DFT results

formula  space group  theory  Bader charge of H [e]
Rh₂Li₃H₉  P3̄m1, #164  r²SCAN  -0.31
PdRh₂H₅  P3m1, #156  r²SCAN  -0.14
SrRhH7  C2  r²SCAN  -0.25